First-principles data

| crystal | system | theory | remark | result |
|---|---|---|---|---|
| InGaZnO4 (amorphous) | O atom (bonded to 2 In and 2 Zn; to 2 In and 1 Zn without the defect; 2.67 Å from the defect) at an O vacancy holding one H (charge -1; as H on metal; the missing O was bonded to 1 Ga and 3 Zn; nearest metals Zn at 1.6 Å, Zn at 1.8 Å, Ga at 1.9 Å, Zn at 2.0 Å and In at 3.4 Å) | HSE06 on r2SCAN geometries | such values missed their lab check; a learned potential made the glass; metals trap two of the electrons, and in HSE06 such forms are almost never as stable as charge +1 | quadrupole coupling C_Q of ¹⁷O -3.66 MHz |
| zero-bias junction of FE Hf0.5Zr0.5O2(001) (Pca2_1) with Ti-terminated TiN(111) on both sides | 8 cation planes thick, ordered alloy, rock-salt TiN strained to fit the film, abrupt single-domain model, polarization counted from cubic fluorite, with Nb in place of all the outermost cations and 1/2 O added for each outermost cation at its top interface, polarized away from the top interface | TASK on r2SCAN+rVV10 geometries | not checked against measurements; the film became distorted at an interface; the reference film became distorted at an interface | shift of the top interface's electron barrier from the stoichiometric interface's 0.78 eV |